DFT results

Calculations on the reaction [C8H17S]* + Hf(NMe2)4 → NMe2* + [C8H17S]Hf(NMe2)3 (Hf(NMe2)4 = tetrakis(dimethylamido)hafnium) at a full inhibitor layer of 1-octanethiol (bound by OctSH → C8H17S* + ½ H2; 6.1 per nm²), less one molecule per cell, on bare Cu(111) slab (1.48 nm² cell, gas at 10 Pa) with transition-state theory on r2SCAN+rVV10 (remark: not checked against measurements; from a constrained structure, not a true saddle; the final products' energy is unknown; with estimated vibrations) yield a log10(r_net / s⁻¹) per site at 150 °C, competing reactions neglected of -65.4, a log10(r_net / s⁻¹) per site at 250 °C, competing reactions neglected of -53.9 and a log10(r_net / s⁻¹) per site at 350 °C, competing reactions neglected of -46.1.
With transition-state theory on r2SCAN+rVV10, we obtain for the reaction [C2H5S]* + HfCp(NMe2)3 → NMe2* + [C2H5S]Hf(C5H5)(NMe2)2 (HfCp(NMe2)3 = (cyclopentadienyl)tris(dimethylamido)hafnium) at a full inhibitor layer of diethyl sulfide (bound by Et2S → C2H5S* + C2H5*; 2.5 per nm²) on bare Ru(0001) slab (1.57 nm² cell, gas at 10 Pa) (remark: not checked against measurements; with estimated vibrations) a log10(r_net / s⁻¹) per site at 150 °C, competing reactions neglected of -31.0, a log10(r_net / s⁻¹) per site at 250 °C, competing reactions neglected of -26.4 and a log10(r_net / s⁻¹) per site at 350 °C, competing reactions neglected of -23.2.
Calculations on the reaction N-H* + Si2H6 → N-SiH2(SiH3)* + H2 on amorphous Si3N4, surface groups: 4.3 NH2/nm² + 4.3 NH/nm² (1.16 nm² cell, gas at 10 Pa) with transition-state theory on rev-vdW-DF2//r2SCAN+rVV10 (remark: this method missed its lab check on sticking probabilities; a lower path may exist; its edge-sharing tetrahedra may be unusually reactive; one patch of a glass that a learned potential made; the slab has a lower form) yield a log10(r_net / s⁻¹) per site at 150 °C, competing reactions neglected of -10.2, a log10(r_net / s⁻¹) per site at 250 °C, competing reactions neglected of -8.3, a log10(r_net / s⁻¹) per site at 350 °C, competing reactions neglected of -7.0 and a log10(r_net / s⁻¹) per site at 450 °C, competing reactions neglected of -6.0.
Calculations on the reaction Hf(OtBu)4 → C16H35HfO4* + H* (by C-H scission; Hf(OtBu)4 = tetrakis(tert-butoxo)hafnium) at a full inhibitor layer of butanal (bound by butanal → C4H7O* + ½ H2; 4.0 per nm²) on bare W(110) slab (1.48 nm² cell, gas at 10 Pa) with transition-state theory on optB88-vdW//r2SCAN+rVV10 (remark: not checked against measurements; assumes that the H is carried off; with estimated vibrations) yield a log10(r_net / s⁻¹) per site at 150 °C, competing reactions neglected of -25.5, a log10(r_net / s⁻¹) per site at 250 °C, competing reactions neglected of -22.1 and a log10(r_net / s⁻¹) per site at 350 °C, competing reactions neglected of -19.7.
With transition-state theory on optB88-vdW//r2SCAN+rVV10, we obtain for the reaction O-H* + Ru(tmm)(CO)3 → O-Ru(CO)3(tmm·H)* (Ru(tmm)(CO)3 = tricarbonyl(trimethylenemethane)ruthenium) at a full inhibitor layer of methanesulfonic acid (bound by MeSO3H + OH* → CH3SO3* + H2O; 0.7 per nm²) on methylated amorphous SiO2 (a model of SiOCH), with 2.8 Si-CH3 and 1.4 OH per nm² (1.45 nm² cell, gas at 10 Pa) (remark: not checked against measurements; one patch of a glass that a learned potential made; the product can fall back, so it assumes a further step that takes 1 s; the slab may have a lower form; with estimated vibrations) a log10(r_net / s⁻¹) per site at 150 °C, competing reactions neglected of -24.1, a log10(r_net / s⁻¹) per site at 250 °C, competing reactions neglected of -22.1 and a log10(r_net / s⁻¹) per site at 350 °C, competing reactions neglected of -20.8.
Calculations on the reaction Mo(C6H6)2 → Mo(C6H6)* + C6H6 at a full inhibitor layer of bis(dimethylamino)dimethylsilane (bound by SiMe2(NMe2)2 + H* → SiC4H12N* + C2H7N; 1.8 per nm²) on amorphous Al2O3 with 7.2 OH per nm² (1.11 nm² cell, gas at 10 Pa) with transition-state theory on rev-vdW-DF2//r2SCAN+rVV10 (remark: not checked against measurements; a structure isn't fully relaxed; from a constrained structure, not a true saddle; one patch of a glass that a learned potential made; the slab has a lower form; with estimated vibrations) yield a log10(r_net / s⁻¹) per site at 150 °C, competing reactions neglected of -23.3, a log10(r_net / s⁻¹) per site at 250 °C, competing reactions neglected of -18.2 and a log10(r_net / s⁻¹) per site at 350 °C, competing reactions neglected of -14.7.
Calculations on the reaction O-H* + HfI4 → O-HfI3* + HI at a full inhibitor layer of butylphosphonic acid (bound by BuPO3H2 + OH* → PC4H10O3* + H2O; 3.3 per nm²) on amorphous HfO2 with 6.7 OH per nm² (1.19 nm² cell, gas at 10 Pa) with transition-state theory on optB88-vdW//r2SCAN+rVV10 (remark: not checked against measurements; from a constrained structure, not a true saddle; one patch of a glass that a learned potential made; the true top may be higher; with estimated vibrations) yield a log10(r_net / s⁻¹) per site at 150 °C, competing reactions neglected of -8.7, a log10(r_net / s⁻¹) per site at 250 °C, competing reactions neglected of -7.4 and a log10(r_net / s⁻¹) per site at 350 °C, competing reactions neglected of -6.5.
Calculations on the reaction [C2H5O]* + HfCl4 → Cl* + [C2H5O]HfCl3 at a full inhibitor layer of ethanol (bound by EtOH → C2H5O* + ½ H2; 5.9 per nm²) on bare Mo(110) slab (1.54 nm² cell, gas at 10 Pa) with transition-state theory on r2SCAN+rVV10 (remark: not checked against measurements; from a constrained structure, not a true saddle; the separated products may be too high; the top may be a constrained point on the way into the layer; with estimated vibrations) yield a log10(r_net / s⁻¹) per site at 150 °C, competing reactions neglected of -6.1, a log10(r_net / s⁻¹) per site at 250 °C, competing reactions neglected of -5.0 and a log10(r_net / s⁻¹) per site at 350 °C, competing reactions neglected of -4.2.
With transition-state theory on rev-vdW-DF2//r2SCAN+rVV10, we obtain for the reaction Ru(chd)(CO)3 → Ru(chd)(CO)2* + CO* (Ru(chd)(CO)3 = tricarbonyl(1,3-cyclohexadiene)ruthenium) at a full inhibitor layer of acetylacetone (enol) (bound by Hacac → C5H7O2* + ½ H2; 3.4 per nm²) on pristine (100) surface of TiN (1.78 nm² cell, gas at 10 Pa) (remark: not checked against measurements; from a constrained structure, not a true saddle; its electronic state is in doubt; the final products' energy is unknown; with estimated vibrations) a log10(r_net / s⁻¹) per site at 150 °C, competing reactions neglected of -39.5, a log10(r_net / s⁻¹) per site at 250 °C, competing reactions neglected of -32.5 and a log10(r_net / s⁻¹) per site at 350 °C, competing reactions neglected of -27.7.